1. Ba4Zn2In (space group R-3m), (10-11) surface, 14.6 Å film: HSE06 hybrid DFT computed band gap 0.00 eV
2. Co3Ni (space group I4/mmm): HSE06 hybrid DFT computed band gap 0.00 eV
3. Y₄Rh₂Au (space group R3̄m): r2SCAN meta-GGA computed band gap 0.00 eV
4. PtSbSe (space group Pmn2₁), (010) surface, slab thickness = 15.5 Å: BEEF-vdW computed band gap 0.00 eV